Au_4 on TiN(111) whose next N layer is fully replaced by O, lowest form found, unreacted with the surface by DFT (PBEsol) (remark: the same calculation in r2SCAN+rVV10 missed its lab check; rests on an intact structure that is metastable against reacting with the surface; an idealized termination) => binding energy per atom against isolated adatoms (positive if bound) 1.54 eV, energy to detach one atom as an isolated adatom 1.68 eV, energy per atom relative to the bulk metal 1.66 eV, binding energy per atom against free atoms (positive if bound) 2.08 eV, energy to split into adsorbed clusters of 2 and 2 atoms 1.44 eV
Ir 4-atom cluster on α-cristobalite SiO$_2$(101) with 4.9 Cl per square nanometre, lowest form found, unreacted with the surface by DFT (PBEsol) (remark: the same calculation in r2SCAN+rVV10 missed its lab check; a much lower form may have been missed; rests on an intact structure that is metastable against reacting with the surface; a cluster reacted with the surface in this method; the flat form may be barely stable, or a saddle; the heaped form may be barely stable, or a saddle) => binding energy per atom against isolated adatoms (positive if bound) 2.17 eV, energy per atom relative to the bulk metal 3.91 eV, binding energy per atom against free atoms (positive if bound) 4.47 eV
a 4-atom Ag cluster on bare InP(110), lowest form found, unreacted with the surface by r2SCAN+rVV10 (remark: this method missed its lab check; an atom lies within the surface) => binding energy per atom against isolated adatoms (positive if bound) 0.54 eV, energy to detach one atom as an isolated adatom 0.90 eV, energy per atom relative to the bulk metal 0.68 eV, binding energy per atom against free atoms (positive if bound) 2.49 eV, energy to split into adsorbed clusters of 2 and 2 atoms 0.10 eV
Ir_3 on clean α-Al$_2$O$_3$(0001), lowest form found, unreacted with the surface by DFT (PBEsol) (remark: the same calculation in r2SCAN+rVV10 missed its lab check; the flat form isn't level) => binding energy per atom against isolated adatoms (positive if bound) 2.32 eV, energy to detach one atom as an isolated adatom 3.44 eV, energy per atom relative to the bulk metal 3.53 eV, binding energy per atom against free atoms (positive if bound) 4.84 eV
a 2-atom Sb cluster on Ru(0001), lowest form found, unreacted with the surface by DFT (PBEsol) (remark: the same calculation in r2SCAN+rVV10 missed its lab check) => binding energy per atom against isolated adatoms (positive if bound) 0.05 eV, energy to detach one atom as an isolated adatom 0.09 eV, binding energy per atom against free atoms (positive if bound) 4.95 eV
6-atom Pt cluster on clean beta-phase Mo$_2$N(001), lowest form found, unreacted with the surface by r2SCAN+rVV10 (remark: this method missed its lab check; the slab's magnetism may be an artefact) => binding energy per atom against isolated adatoms (positive if bound) 0.02 eV, energy to detach one atom as an isolated adatom -0.01 eV, energy per atom relative to the bulk metal -0.04 eV, binding energy per atom against free atoms (positive if bound) 6.15 eV
Ti_5 cluster on the clean GaN(10$\bar{1}$0) surface, lowest form found, unreacted with the surface by DFT (PBEsol) (remark: the same calculation in r2SCAN+rVV10 missed its lab check; rests on an intact structure that is metastable against reacting with the surface; the flat form isn't level) => binding energy per atom against isolated adatoms (positive if bound) 0.08 eV, energy to detach one atom as an isolated adatom -0.17 eV, energy per atom relative to the bulk metal 0.78 eV, binding energy per atom against free atoms (positive if bound) 5.05 eV
a 4-atom Ru cluster on bare monoclinic ZrO2(-111), lowest form found, unreacted with the surface by rev-vdW-DF2 (remark: the same calculation in r2SCAN+rVV10 missed its lab check; rests on an intact structure that is metastable against reacting with the surface) => binding energy per atom against isolated adatoms (positive if bound) 1.32 eV, energy to detach one atom as an isolated adatom 2.14 eV
4-atom Cu nucleus on Cu(111) (homoepitaxy), lowest form found, unreacted with the surface by r2SCAN+rVV10 (remark: this method missed its lab check) => binding energy per atom against isolated adatoms (positive if bound) 0.31 eV, energy to detach one atom as an isolated adatom 0.55 eV, energy per atom relative to the bulk metal 0.64 eV, binding energy per atom against free atoms (positive if bound) 3.50 eV, energy to split into adsorbed clusters of 2 and 2 atoms 0.78 eV
Ni_5 cluster on monolayer WS$_2$, lowest form found, unreacted with the surface by r2SCAN+rVV10 (remark: this method missed its lab check) => binding energy per atom against isolated adatoms (positive if bound) 0.15 eV, energy to detach one atom as an isolated adatom 0.26 eV, energy per atom relative to the bulk metal 1.70 eV, binding energy per atom against free atoms (positive if bound) 3.14 eV, energy to split into adsorbed clusters of 3 and 2 atoms 0.35 eV
Ir_5 on clean α-MoO$_3$(010), lowest form found, unreacted with the surface by r2SCAN+rVV10 (remark: this method missed its lab check) => binding energy per atom against isolated adatoms (positive if bound) 0.74 eV, energy per atom relative to the bulk metal 2.54 eV, binding energy per atom against free atoms (positive if bound) 5.04 eV, energy to split into adsorbed clusters of 3 and 2 atoms 1.81 eV
cluster of 4 W atoms on adsorbate-free Si(100) in the p(2×2) buckled-dimer reconstruction, lowest form found, unreacted with the surface by rev-vdW-DF2 (remark: the same calculation in r2SCAN+rVV10 missed its lab check; may include a change of the surface itself; an atom lies within the surface; a much lower form may have been missed; rests on an intact structure that is metastable against reacting with the surface; the flat form isn't level) => binding energy per atom against isolated adatoms (positive if bound) 1.00 eV, energy to detach one atom as an isolated adatom 1.75 eV
a 3-atom Ru cluster on bare Si0.5Ge0.5(100), with buckled dimers (p(2×2)), lowest form found, including any reaction with the surface by DFT (PBEsol) (remark: the same calculation in r2SCAN+rVV10 missed its lab check; may include a change of the surface itself; an atom lies within the surface; it reacts with the surface, and a lower structure may well be missing) => binding energy per atom against isolated adatoms (positive if bound) 1.40 eV, energy per atom relative to the bulk metal 0.39 eV, binding energy per atom against free atoms (positive if bound) 7.37 eV
W_5 cluster on monolayer WSe$_2$, lowest form found, unreacted with the surface by r2SCAN+rVV10 (remark: this method missed its lab check; rests on an intact structure that is metastable against reacting with the surface) => binding energy per atom against isolated adatoms (positive if bound) 3.31 eV, energy to detach one atom as an isolated adatom 4.61 eV, energy to split into adsorbed clusters of 3 and 2 atoms 6.43 eV
Ni_2 cluster on the clean ZrN(100) surface, lowest form found, unreacted with the surface by r2SCAN+rVV10 (remark: this method missed its lab check; the program warned about an electronic state) => binding energy per atom against isolated adatoms (positive if bound) 0.38 eV, energy to detach one atom as an isolated adatom 0.76 eV, energy per atom relative to the bulk metal 1.15 eV, binding energy per atom against free atoms (positive if bound) 3.70 eV
a 5-atom Co cluster on Mo(110), lowest form found, unreacted with the surface by RPBE (remark: the same calculation in r2SCAN+rVV10 missed its lab check; its magnetic state differs between methods) => binding energy per atom against isolated adatoms (positive if bound) 0.14 eV, energy to detach one atom as an isolated adatom 0.18 eV, energy per atom relative to the bulk metal 0.26 eV, binding energy per atom against free atoms (positive if bound) 4.09 eV, energy to split into adsorbed clusters of 3 and 2 atoms 0.32 eV
Ti_6 cluster on the clean TaC(100) surface, lowest form found, unreacted with the surface by r2SCAN+rVV10 (remark: this method missed its lab check; its magnetic state differs between methods) => binding energy per atom against isolated adatoms (positive if bound) 1.00 eV, energy to detach one atom as an isolated adatom 1.56 eV, energy per atom relative to the bulk metal 0.31 eV, binding energy per atom against free atoms (positive if bound) 4.56 eV, energy to split into adsorbed clusters of 4 and 2 atoms 1.51 eV, energy to split into adsorbed clusters of 3 and 3 atoms 2.41 eV
a 3-atom Pt cluster on Al(111), lowest form found, unreacted with the surface by RPBE (remark: the same calculation in r2SCAN+rVV10 missed its lab check) => binding energy per atom against isolated adatoms (positive if bound) 0.08 eV, energy to detach one atom as an isolated adatom 0.22 eV, energy per atom relative to the bulk metal -0.88 eV, binding energy per atom against free atoms (positive if bound) 5.71 eV
Rh_3 cluster on monolayer MoSe$_2$, lowest form found, unreacted with the surface by DFT (PBEsol) (remark: the same calculation in r2SCAN+rVV10 missed its lab check; rests on an intact structure that is metastable against reacting with the surface) => binding energy per atom against isolated adatoms (positive if bound) 0.50 eV, energy to detach one atom as an isolated adatom 0.90 eV, energy per atom relative to the bulk metal 2.64 eV, binding energy per atom against free atoms (positive if bound) 4.04 eV
graphene-supported Al_2 cluster, lowest form found, unreacted with the surface by r2SCAN+rVV10 (remark: this method missed its lab check) => binding energy per atom against isolated adatoms (positive if bound) 0.12 eV, energy to detach one atom as an isolated adatom 0.23 eV, energy per atom relative to the bulk metal 2.61 eV, binding energy per atom against free atoms (positive if bound) 1.13 eV
a 3-atom Ir cluster on bare IrO2(110), lowest form found, unreacted with the surface by r2SCAN+rVV10 (remark: this method missed its lab check; may include a change of the surface itself; the thin slab distorts) => binding energy per atom against isolated adatoms (positive if bound) 1.17 eV, energy to detach one atom as an isolated adatom 1.54 eV
Au_3/θ-TaN(0001):NH (1 ML, on the next N sites), lowest form found, unreacted with the surface by r2SCAN+rVV10 (remark: this method missed its lab check; the program warned about an electronic state; the slab's magnetism may be an artefact; an idealized termination) => binding energy per atom against isolated adatoms (positive if bound) 0.86 eV, energy to detach one atom as an isolated adatom 1.32 eV, energy per atom relative to the bulk metal 1.64 eV, binding energy per atom against free atoms (positive if bound) 2.18 eV
2-atom Ti cluster on clean W$_2$N(001) in the tetragonal β-Mo$_2$N structure type, lowest form found, unreacted with the surface by r2SCAN+rVV10 (remark: this method missed its lab check; rests on an intact structure that is metastable against reacting with the surface; the slab's magnetism may be an artefact; the surface is metastable, as it has a lower form) => binding energy per atom against isolated adatoms (positive if bound) 0.08 eV, energy to detach one atom as an isolated adatom 0.17 eV, energy per atom relative to the bulk metal 0.05 eV, binding energy per atom against free atoms (positive if bound) 4.83 eV
Co_5 cluster on the clean NiAl(110) surface, lowest form found, unreacted with the surface by RPBE (remark: the same calculation in r2SCAN+rVV10 missed its lab check) => binding energy per atom against isolated adatoms (positive if bound) 0.43 eV, energy to detach one atom as an isolated adatom 0.64 eV, energy per atom relative to the bulk metal 0.98 eV, binding energy per atom against free atoms (positive if bound) 3.38 eV, energy to split into adsorbed clusters of 3 and 2 atoms 1.29 eV